Formula  Symmetry  Case  Theory  Remark  Result
thermal ALD of Ir on Ir(111) from Ir(EtCp)(cod), then HI, then H2  -  doses: 10 Pa for 2 s then 100 Pa for 10 s then 100 Pa for 10 s, with 5 s purges, cod: 1,5-cyclooctadiene  a mean-field microkinetic model on rev-vdW-DF2 (worse than guessing on published processes)  this model missed its lab check; the model has no sink for the precursor's carbon, so any that stays limits growth; no growth of Ir; that may be false, as this functional puts deposition too far uphill; not yet steady  net Ir gain per ALD cycle at a substrate temperature of 100 °C 0.0055 atoms/nm²
Ni  Fm-3m  Ni migration by the vacancy mechanism, path: a nearest-neighbour hop  PBEsol  -  migration energy barrier 1.21 eV
antiparallel bilayer of boron phosphide on MoS2 in AbA Ba stacking  -  stacking sequence read from the bottom up, capital letters denote anions, lattice-matched by strain  LDA  not checked against measurements  E_VBM − E_vac (top side) -5.291 eV; conduction band edge with respect to the vacuum level above the slab -4.486 eV
one Nb atom on free-standing monolayer h-BN with a six-atom hole (one ring) whose 6 rim atoms each carry one H  -  -  r2SCAN+rVV10  this method missed its lab check  Eb at the lowest-energy site, relative to the free atom (positive = bound) 1.32 eV; energy at the penetration transition state, referenced to the free atom -0.81 eV; energy relative to bulk Nb at its deepest site 5.45 eV; energy of the penetration transition state referenced to bulk Nb 5.95 eV; energy relative to an adatom on the pristine sheet at its deepest site -0.39 eV; ETS for penetration vs. adatom on the pristine sheet 0.12 eV
surface decomposition of SiHCl* to SiH* + Cl* on the Si termination of NiSi2(111)  -  -  rev-vdW-DF2  not checked against measurements  surface reaction energy ΔE, each adsorbate in its own cell -0.26 eV
H-passivated Ge(100)-2×1 surface made up of H–Ge–Ge–H dimers  -  band of the Hf-N stretch of N bonded to two C and Hf (mixed with the rock of CH3 bonded to N; the lower in wavenumber of 2 such; one mode per cell) at the reacting site after the step Ge-H* + Hf(NEtMe)4 → Ge-Hf(NEtMe)3* + HNEtMe, 1.3 nm² supercell  PBEsol  the product may have lower forms  mean internuclear distance r of the bonds taking part in the stretch 2.006 Å
polar orthorhombic (Pca21) ZrO2 with Sr on 6.25% of the cation sites and compensating vacancies on 3.12% of the O sites  -  (001)-oriented film at 0% biaxial strain, single Zr30Sr2O62 special quasirandom structure  r2SCAN+rVV10  not checked against measurements  lattice constant a 5.293 Å; lattice parameter b 5.067 Å; lattice constant c 5.134 Å
O_i defect in amorphous In-Ga-Zn oxide, cation ratio In:Ga:Zn = 3:2:1  -  at a site where it rests at charge 0 as a peroxide ion, with O bonded to Ga at 1.97 Å, Ga at 2.02 Å, Zn at 2.15 Å, and O bonded to In at 2.18 Å, Zn at 2.24 Å  DD-PBE0  a learned potential made the glass; not checked against measurements, and a related check on crystals missed; one site in one model  (0/-2) defect level below the bottom of the conduction band 1.07 eV; (0/-2) defect level above the top of the valence band 2.18 eV
loss of Cl⁺ from gas-phase InCl2(OSiH3)⁺ leaving neutral InCl(OSiH3)  -  -  ωB97M-V//ωB97X-D3(BJ)  not checked against measurements; the ion is at best metastable  energy change on dissociation at 0 K 6.66 eV
the gas-phase dissociation AsH2(NH2)⁺ → AsH2 + NH2⁺  -  -  ωB97M-V//ωB97X-D3(BJ)  not checked against measurements  energy change on dissociation at 0 K 5.14 eV
bare Cu(111) slab  -  Cl atom (bonded to 3 Cu of the surface) of reacted MoOCl4 (split into Cl3MoO (on Cu) and Cl (on Cu)), areal coverage of 1.14 per square nanometer  r2SCAN+rVV10  other products may be lower  length of the shortest bond from chlorine to surface copper 2.31 Å; longest adsorbate–surface Cl–Cu bond 2.40 Å; vertical distance above the highest heavy atom of the adsorbate-free surface 1.9 Å
InGaZnO4 in a low-density amorphous state at 4.75 g/cm³  -  O atom (bonded to 2 Ga and 1 Zn; 2.56 Å from the defect) at an O vacancy (charge +2; the missing O was bonded to 1 In, 1 Ga and 1 Zn; nearest metals In at 2.3 Å, Zn at 2.4 Å, Ga at 2.7 Å, Zn at 2.9 Å and Zn at 3.5 Å)  LAK on r2SCAN geometries  such values missed their lab check; a learned potential made the glass; includes a lasting rearrangement of the glass  ¹⁷O QCC (C_Q) 5.40 MHz
the reaction Al(C2H5)2Cl* → Al(C2H5)2* + Cl* on Al-terminated Al3Ta(110)  -  -  rev-vdW-DF2  -  stretched Al-Cl bond length in the TS geometry (bond breaking) 5.40 Å; magnitude of the imaginary vibrational wavenumber at the saddle point, slab kept rigid 34 1/cm; Q_ads^TS (Bader, net) -1.14 e; E_ZPE(TS) − E_ZPE(IS) -0.02 eV
amorphous Al2O3 surface with an OH density of 7.2 nm⁻²  -  reaction MoCl5 → MoCl4* + Cl* at a full inhibitor layer of 1,2,4-triazole (bound by triazole + OH* → C2H2N3* + H2O; 2.7 per nm²), surface cell area 1.11 nm², p = 10 Pa  transition-state theory on HSE06-D3(BJ)//r2SCAN+rVV10  not checked against measurements; from a constrained structure, not a true saddle; one patch of a glass that a learned potential made; the slab has a lower form; the top may be a constrained point on the way into the layer; with estimated vibrations  log10 of the first-order rate constant for reaction of the adsorbed species, in s⁻¹, at 400 °C 3.8
interstitial O in amorphous In-Ga oxide (In:Ga = 1:1)  -  at a site where it rests at charge 0 as a peroxide ion, with O bonded to Ga at 1.90 Å, In at 2.18 Å, In at 2.53 Å, and O bonded to In at 2.13 Å, In at 2.43 Å  HISS  a learned potential made the glass; not checked against measurements, and a related check on crystals missed; a single hole may be bound too weakly; one site in one model  effective electron correlation energy (U) -0.44 eV
F-43m InP containing 6.1×10²⁰ cm⁻³ of Si_In defects (3.12% of In sites)  -  periodic doping, neutral charge state, lattice vectors held at pristine r2SCAN+rVV10 values, SOC off  TASK on r2SCAN geometries  not checked against measurements  free electrons per dopant 1
reaction Ru(Me-amd)2(CO)2* → Ru(Me-amd)2(CO)* + CO* on Ru(0001) precovered with 12.6 Si per nm²  -  1.59 nm² cell, Me-amd: N,N'-dimethylacetamidinate  RPBE//rev-vdW-DF2  the surface itself rearranges; an adsorbed state may be short-lived; the layer has a lower arrangement that the search missed; the layer rearranges into a lower form than its reference; the search may have missed a lower arrangement of the layer; DFT didn't follow the whole path; the reactant is unbound in this method, so this means little  activation energy (Ea) relative to the adsorbed reactant state 1.61 eV
aqueous C2H3N  -  singlet; ligand, in any protonation state: acetonitrile  B3LYP-D4/C-PCM with 12 explicit outer waters  -  mean number of solute–H···OH₂ hydrogen bonds to the outer waters 0.0; mean number of hydrogen bonds donated to the solute by outer-shell water molecules 1
dimerized Si0.5Ge0.5(100) (2×1) with one Cl at each end of every dimer, after O adsorption at an areal density of 13.1 atoms per nm²  -  removal of one surface atom as GeCl(g), surface unit cell of 1.23 nm²  rev-vdW-DF2//r2SCAN+rVV10  not checked against measurements; a rebuilt layer, which a real surface needn't reach; an upper bound; one random arrangement of the alloy  ΔE_removal at the most favorable site found, with any ligands drawn from the surface 4.78 eV
polar orthorhombic (Pca21) ZrO2 with Y on 6.25% of the cation sites and compensating vacancies on 1.56% of the O sites  -  film orientation (001), biaxial strain -2%, alloy model: one Zr30Y2O63 SQS, domain state: single, tensor axes: 1 = long axis, 3 = P direction from the fluorite reference  LDA  not checked against measurements  elastic tensor component C44 82 GPa; elastic tensor component C55 86 GPa; elastic tensor component C66 127 GPa
CsC8  P6/mmm  r2SCAN structure  HSE06  -  ⟨vF⟩ 7.74 ×10⁵ m/s
(10-14) surface of NiCl2  -  reaction Ni(hfac)2* → Ni vacancy + Ni(hfac)2(g) at a top Ni atom (originally bonded to 5 Cl), surface unit cell of 1.44 nm²  r2SCAN+rVV10  not checked against measurements; a structure isn't fully relaxed; another spin state is close in energy; crowded by its periodic images  energy to desorb the etch product 2.12 eV
the gas-phase reaction FeCl → Fe + Cl  -  -  ωB97M(2)//PBE0-D3(BJ)  a ground state's spin is unsure  ΔH_diss(298 K) of the bond 342.6 kJ mol⁻¹
diamond cubic Si  Fd-3m  vacancy of Si next to interstitial O, in its lowest form at each charge  HSE06  -  formation energy relative to the unstrained crystal at -1.5% hydrostatic volume strain, defect charge 0 -156 meV; formation energy relative to the unstrained crystal at +1.5% hydrostatic volume strain, defect charge 0 132 meV; formation energy relative to the unstrained crystal at -2% biaxial strain in the (001) plane, most stable orientation, defect charge 0 -787 meV; formation energy relative to the unstrained crystal at +2% biaxial strain in the (001) plane, most stable orientation, defect charge 0 -11 meV; strain-induced shift in formation energy for the lowest-energy defect orientation, uniaxial stress along [110], -1% strain, q = 0 -186 meV; strain-induced shift in formation energy for the lowest-energy defect orientation, uniaxial stress along [110], +1% strain, q = 0 -1 meV
wz-AlN with a cation-site Cr concentration of 41.7%  -  cell and ions relaxed to zero stress, single Al28Cr20N48 SQS cell  r2SCAN  not checked against measurements; an electronic state is unsure  lattice constant a 3.202 Å; lattice constant c 4.856 Å
gaseous SnCl3(NH2)  -  name: amidotrichlorotin  CCSD(T)//ωB97X-D3(BJ)  not checked against measurements  VIE 10.77 eV; IE_ad 9.76 eV; EA (vertical) 0.63 eV; adiabatic electron affinity 1.94 eV; vertical detachment energy of the anion 3.49 eV
gas-phase dissociative ionization e⁻ + Si(tBu)F3 → Si(tBu)F2 + F⁺ + 2 e⁻  -  -  PBE0-D3(BJ)//ωB97X-D3(BJ)  not checked against measurements  Eth (thermochemical, 0 K) 24.16 eV
rhombohedral Ni3Se2  R32, no. 155  r2SCAN-optimized geometry  PBEsol  -  ρλ along the a axis at constant λ 18.9 ×10⁻¹⁶ Ω m²; product of bulk resistivity and electron mean free path for current along c, with constant mean free path 19.0 ×10⁻¹⁶ Ω m²; resistivity times electron mean free path (same λ for all states, from the directional mean of the conductivity) 18.9 ×10⁻¹⁶ Ω m²
In-Ga-Zn oxide (amorphous, 3:1:1 metal atomic ratio)  -  In atom (bonded to 5 O; to 6 O without the defect; 2.94 Å from the defect) at interstitial H (charge -1; as H on metal; nearest metals In at 1.8 Å, Zn at 1.9 Å, Ga at 2.7 Å, In at 2.9 Å and In at 3.3 Å)  r2SCAN  such values missed their lab check, which had only other elements; a learned potential made the glass; usually not the lowest form at this charge  ¹¹⁵In nuclear quadrupole coupling constant (C_Q) 194 MHz; asymmetry ηQ of the quadrupole coupling tensor 0.43
A-type La2O3  -  germanium replacing lanthanum, charge +1, atom: O with 5 La at 2.39 to 2.85 Å, 3.6 Å from the defect  PBEsol ΔSCF on r2SCAN geometries  such values missed their lab check  O 1s binding energy shift with respect to the corresponding site in the pristine bulk -0.17 eV; O 1s BE shift referenced to the mean over O sites in the pristine host -0.43 eV
amorphous In-Zn oxide (In:Zn = 1:2)  -  In atom (neighbours O at 2.10, 2.16, 2.19, 2.20 and 2.23 Å; nearest metal Zn at 2.95 Å; 2.63 Å from the defect) at an O vacancy holding one H (charge 0; as H on metal; the missing O was bonded to 1 In and 3 Zn; nearest metals In at 1.9 Å, Zn at 1.9 Å, In at 2.4 Å, In at 2.6 Å and Zn at 3.2 Å)  LAK on r2SCAN geometries  not checked against measurements; a learned potential made the glass; it may ionize in a larger cell; the isotropic part lacks core polarization; this form is never the stable one in HSE06  ¹¹⁵In isotropic hyperfine coupling constant 17.6 MHz; ¹¹⁵In A-tensor principal value (smallest by absolute value) 14.5 MHz; ¹¹⁵In hyperfine coupling tensor principal component (intermediate in magnitude) 15.3 MHz; principal ¹¹⁵In hyperfine coupling constant of greatest magnitude 22.8 MHz
rutile TiO2 with 1 Ti replaced by Mg and 2 O by F in a supercell of 8 formula units  -  lowest-energy arrangement identified, zero stress, space group C2/m  DD-PBE0 on r2SCAN+rVV10 geometries  not checked against measurements  calculated bandgap energy 3.62 eV